Simulation summary

When interstitial C in wurtzite AlN [P63mc] (charge +1, Cs symmetry, atom: the defect's C, with 1 N and 2 Al as neighbours) is calculated with r2SCAN meta-GGA, the on-site force constant (stiffest axis, with all other atoms held) is 74.2 eV/Å², the on-site force constant (middle axis, with all other atoms held) is 20.2 eV/Å² and the on-site force constant (softest axis, with all other atoms held) is 7.31 eV/Å².

We ran r2SCAN+rVV10 on the reaction HF(g) → F(surface) + 1/2 H2(g) on F/W(100) with 5.0 F atoms nm⁻² adsorbed on the originally clean surface (in-plane supercell area: 0.80 nm2) (remark: this method missed its lab check; r2SCAN+rVV10's magnetism here may be an artefact) and found that its mean reaction energy (from zero up to this coverage) is -1.97 eV.

We ran HSE06 ΔSCF on r2SCAN geometries on an O atom (neighbours Ga at 1.76 Å (which has 4 O), Ga at 1.90 Å (4 O), Ga at 2.05 Å (6 O); 3.6 Å from the defect) at an O vacancy with one H 2.3 Å away (charge -1; as H on metal; the missing O was bonded to 3 Ga; the metals nearest to the vacant site are Ga at 1.0 Å, Ga at 1.7 Å, Ga at 3.0 Å, Ga at 3.5 Å and Ga at 3.6 Å) in amorphous Ga$_2$O$_3$ (remark: not checked against measurements; a learned potential made the glass; metals trap two of the electrons; includes a lasting rearrangement of the glass; without the cell's charged background, about 0.2 eV higher per unit of positive charge) and found that its core-level O 1s binding-energy shift (relative to its element's mean in the defect-free film) is -0.75 eV.

When an O atom (bonded to 4 Zn; 2.91 Å from the defect) at an O vacancy holding two H (charge +2; as one H on metal and a hydroxyl; the missing O was bonded to 1 In, 1 Ga and 2 Zn; nearest metals Zn at 2.0 Å, Zn at 2.0 Å, In at 2.2 Å, Ga at 2.4 Å and Zn at 3.4 Å) in non-crystalline In–Ga–Zn oxide with [In]:[Ga]:[Zn] = 1:1:2 is calculated with HSE06 on r2SCAN geometries (remark: such values missed their lab check; a learned potential made the glass), the quadrupole coupling C_Q of ¹⁷O is 2.97 MHz.

When an O atom (bonded to 1 In, 1 Ga and 1 Zn; 3.38 Å from the defect) at interstitial H (charge -1; as a hydroxyl; nearest metals In at 2.4 Å, In at 2.6 Å, Zn at 2.6 Å, Zn at 2.8 Å and Ga at 2.9 Å) in a-InGaZnO$_4$ (cooling rate 270 K/ps) is calculated with r2SCAN meta-GGA (remark: such values missed their lab check; a learned potential made the glass; it may ionize in a larger cell; metals trap two of the electrons, and in HSE06 such forms are almost never as stable as charge +1; includes a lasting rearrangement of the glass), the quadrupole coupling C_Q of ¹⁷O is 4.63 MHz and the field-gradient asymmetry η is 0.48.

We ran r2SCAN+rVV10 on the reaction Hf-N + H2 → Hf-H + H-N of one molecule with one Hf-N bond in a-Hf$_2$Si$_2$O$_5$N$_2$ (at one 2.05 Å bond picked for a low transition state, with the attacked Hf bonded to 4 O and 1 N, and the leaving N to 1 Si and 2 Hf at angles of 99° and 122° to the bond, in the product) (remark: a learned potential made the glass; other bonds change too; the attacked bond doesn't fully break) and found that its distance from the attacked Hf to the leaving N is 2.20 Å, its distance from the attacked Hf to the molecule's attacking H is 1.92 Å, its distance from the molecule's attacking H to the transferred H is 2.24 Å and its distance from the leaving N to the transferred H is 1.03 Å.

We ran HSE06 on r2SCAN geometries on ruthenium diffusion by exchange with a vacancy in tantalum diboride (TaB$_2$) [P6/mmm, No. 191] (Ta-site substitutional–vacancy pair, vacancy also on the Ta site) (remark: not checked against measurements; a hybrid on so coarse a k-mesh is unreliable in a metal; activation energies built on it missed their lab check) and found that its migration barrier (within the (001) plane) is 4.90 eV.

We ran r2SCAN meta-GGA on an O atom (bonded to 2 Ga and 1 Zn; 2.10 Å from the defect) at an O vacancy holding two H (charge +2; as one H on metal and a hydroxyl; the missing O was bonded to 2 Ga and 1 Zn; nearest metals Ga at 1.7 Å, Zn at 2.0 Å, Ga at 2.5 Å, Zn at 2.9 Å and Ga at 3.1 Å) in amorphous Ga-Zn oxide (Ga:Zn = 2:1) (remark: not checked against measurements; a learned potential made the glass; includes a lasting rearrangement of the glass; without the cell's charged background, about 0.2 eV higher per unit of positive charge; with the core hole its sign may differ) and found that its initial-state O 1s binding-energy shift (relative to its element's mean in the defect-free film) is 0.22 eV and its initial-state O 1s binding-energy shift (relative to the same atom without the defect) is 0.32 eV.

We ran r2SCAN ΔSCF on r2SCAN+rVV10 geometries on an O atom (bonded to O, and to As of the surface) of intact adsorbed O3 on clean GaAs(110) surface (θ = 0.74 nm⁻²) (remark: its lab check passed, but had no case like this; at best metastable, as a reacted form is lower; a bond of the surface opens; less sure, as electrons probably drifted into a level that the hole pulls down) and found that its core-level O 1s binding energy (from the vacuum level of the adsorbate-free surface, calibrated to one measured line) is 537.08 eV.

We ran PBEsol ΔSCF on r2SCAN+rVV10 geometries on an In atom (in CH4InO; bonded to O and C, and to 2 O of the surface) of the adsorbed product of the step O-InMe2* + H2O → O-InMe(OH)* + CH4 (earlier: InMe3 binds at O-H and loses Me as CH4) on hydroxylated (111)-oriented slab of bixbyite In$_2$O$_3$ with 3.4 bridged OH groups per nm² (θ = 0.56 nm⁻²) (remark: its lab check passed, but had no case like this; the product may have lower forms) and found that its core-level In 3d5/2 binding-energy shift (relative to the substrate's own line) is 1.02 eV.

When an O atom (of a hydroxyl; neighbours Ga at 2.02 Å (which has 5 O), In at 2.17 Å (6 O), Zn at 2.23 Å (4 O); H at 0.969 Å; 0.97 Å from the defect) at interstitial H (charge -1; as a hydroxyl; nearest metals Ga at 2.5 Å, Zn at 2.7 Å, In at 2.7 Å, Ga at 3.0 Å and In at 3.0 Å) in non-crystalline In–Ga–Zn oxide with [In]:[Ga]:[Zn] = 1:4:1 is calculated with r2SCAN ΔSCF (remark: a learned potential made the glass; it may ionize in a larger cell; metals trap two of the electrons, and in HSE06 such forms are almost never as stable as charge +1; includes a lasting rearrangement of the glass; without the cell's charged background, about 0.2 eV higher per unit of positive charge), the core-level O 1s binding-energy shift (relative to its element's mean in the defect-free film) is 1.52 eV.

We ran binary-encounter-Bethe (BEB) theory on G0W0 levels//ωB97X-D3(BJ) on gaseous Nb(tBu)F4 (name: (tert-butyl)tetrafluoroniobium) (remark: not checked against measurements) and found that its peak total electron-impact ionization cross section is 19.6 Å² and its electron energy at the peak of the ionization cross section is 92 eV.

We ran HSE06-D3(BJ)//r2SCAN+rVV10 on the reaction Ti(OiPr)* + iPrOH(g) → Ti(OiPr)2* + H* (on O) at a top Ti atom (originally bonded to 5 O) on bare rutile TiO2(110) (1.15 nm² cell) (remark: not checked against measurements; a state may be metastable; sensitive to the slab's thickness) and found that its reaction energy of the ligand's uptake is -0.04 eV.

When V_O with NH added near the interface of o-Hf$_{0.5}$Zr$_{0.5}$O$_2$(100) on a-Al$_2$O$_3$ (distance from interface 1 into the amorphous Al$_2$O$_3$: 0.7 Å) is calculated with HSE06 hybrid DFT (remark: one site in one model; shallow levels aren't counted), the stable charge with the Fermi level at the VBM of orthorhombic Hf0.5Zr0.5O2 is 2 e and the stable charge with the Fermi level at the CBM of orthorhombic Hf0.5Zr0.5O2 is 0.00 e.

We ran PBEsol on HSE06 geometries on chromium substituting for titanium (Cr$_{Ti}$) in tetragonal strontium titanate (charge +1, spin 1/2, about C1 symmetry, nucleus: Ti with 6 O at 1.83 to 2.09 Å, 3.94 Å from the atom with the most spin) (remark: hardly checked against measurements for such a metal; some of the distortion may be the host's own) and found that its isotropic ⁴⁷Ti hyperfine coupling a is 0.69 MHz and its axial ⁴⁷Ti hyperfine coupling b (A∥ = a + 2b) is -0.10 MHz.

We ran DFT (PBEsol) on Cu4/(NH$_2$ + H)/Si(100)-(2×1) (one pair on each dimer, all NH$_2$ on the same side of the row) (most stable structure located, not reacted with the substrate) (remark: the same calculation in r2SCAN+rVV10 missed its lab check; an atom lies within the surface; includes a change of depth between the clusters; rests on an intact structure that is metastable against reacting with the surface) and found that its energy to split into adsorbed clusters of 2 and 2 atoms is 0.92 eV.

We ran r2SCAN meta-GGA on an O atom (bonded to 3 In and 1 Zn; to 2 In and 1 Zn without the defect; 2.81 Å from the defect) at an O vacancy (charge +2; the missing O was bonded to 2 In and 1 Zn; nearest metals In at 2.1 Å, Zn at 2.2 Å, In at 2.3 Å, Zn at 2.6 Å and Zn at 3.2 Å) in amorphous In-Zn-O with In:Zn = 1:2 (remark: not checked against measurements; a learned potential made the glass; without the cell's charged background, about 0.2 eV higher per unit of positive charge; with the core hole its sign may differ) and found that its initial-state O 1s binding-energy shift (relative to its element's mean in the defect-free film) is 0.44 eV and its initial-state O 1s binding-energy shift (relative to the same atom without the defect) is 0.10 eV.

When Be+Zr co-substituted rocksalt GaN (cation-site fractions: 25% Be, 25% Zr) (σ = 0, single SQS configuration, Ga$_{24}$Be$_{12}$Zr$_{12}$N$_{48}$) is calculated with r2SCAN+rVV10, the volume per cation site is 20.50 Å³.

When a C atom (in C12H33HfN4; bonded to 2 H, N and C; C-N 1.45 Å, C-C 1.53 Å; one of 3 alike) of reacted Hf(NEtMe)4 (turned into C12H33HfN4 (with H from the slab, on O)) on (0001)-oriented crystalline SiO$_2$ (α-quartz) with 9.7 geminal surface hydroxyls per nm² (θ = 0.70 nm⁻²) is calculated with PBEsol ΔSCF on r2SCAN+rVV10 geometries (remark: not checked against measurements; other products may be lower), the core-level C 1s binding-energy shift (relative to C bonded to 2 H, N and C in gaseous Hf(NEtMe)4) is -0.18 eV.

We ran ωB97M-V//r2SCAN+rVV10 on the ligand transfer F* + SiCl4 → Cl* + SiFCl3, which hands Cl to a top Al atom (originally bonded to 3 O and 3 F; already with 2 Cl in place of as many F) on α-Al$_2$O$_3$(0001) slab with a fluorinated surface holding 15.3 F per nm² (in-plane supercell area: 1.37 nm2) (remark: not checked against measurements; a surface atom is also pulled from its site; the product has a lower form) and found that its reaction energy (from the separated reactants to the separated products) is 2.08 eV and its desorption energy of the gaseous product is 0.86 eV.

When hafnium substituting for yttrium adjacent to calcium substituting for yttrium (Hf$_{Y}$–Ca$_{Y}$) in cubic yttrium oxide [Ia-3, No. 206] (charge -1, spin 1/2, on the Y site with 6 O at a mean 2.28 Å and the Y site with 6 O at a mean 2.28 Å, about C1 symmetry, nucleus: O with 4 Y at 2.22 to 2.28 Å, 4.15 Å from the atom with the most spin) is calculated with r2SCAN on HSE06 geometries, the quadrupole coupling eQVzz/h of ¹⁷O is -0.94 MHz and the net spin on the atom (in its Voronoi cell) is 0.066 electrons.

When lithium diffusion by exchange with a vacancy in zirconium diboride (ZrB$_2$) [P6/mmm, No. 191] (Zr-site substitutional–vacancy pair, vacancy also on the Zr site) is calculated with optB86b-vdW on r2SCAN geometries (remark: the same calculation in r2SCAN missed its lab check; may not be converged with the cell's size; a lower, disordered structure isn't counted), the activation energy of diffusion at a fixed vacancy concentration is 4.90 eV.

We ran DD-r2SCAN + one-dimensional multiphonon theory with HSE06 coupling on hydrogen in an interstitial position adjacent to arsenic substituting for silicon (H$_{i}$–As$_{Si}$) in 4H-silicon carbide (at a hexagonal (h) Si lattice site, total spin moment 0 μB in the +2 charge state and 1 μB in the +1 charge state, a metastable rather than ground state in the +1 charge state) (remark: one charge is never the lowest (negative U); the pair isn't bound at some charges; one vibration describes it poorly; from an extrapolated curve; near or past the s-wave limit, so it only shows fast capture; such values missed their lab check badly, and real capture can be far faster) and found that its direct multiphonon capture cross-section at 300 K (electron capture at charge +2) is 1.4e-13 cm².

We ran r2SCAN + harmonic transition-state theory on regular aluminum-oxygen bond near the interface of amorphous Al$_2$O$_3$ on amorphous SiO$_2$ (0.1 Å into the amorphous Al2O3 from interface 2, total charge 0, reaction: Al-O + H2 → Al-H + H-O) (remark: one path at one site in one model; the bonds that change differ from those named; more than one step, with one saddle converged; only H's modes are counted, with one too many at the saddle; no tunnelling; not checked against measurements) and found that its kinetic isotope effect on the forward rate, hydrogen over deuterium (at 125 °C) is 0.7, its kinetic isotope effect on the forward rate, hydrogen over deuterium (at 400 °C) is 1.0, its kinetic isotope effect on the reverse rate, hydrogen over deuterium (at 125 °C) is 1.2 and its kinetic isotope effect on the reverse rate, hydrogen over deuterium (at 400 °C) is 1.1.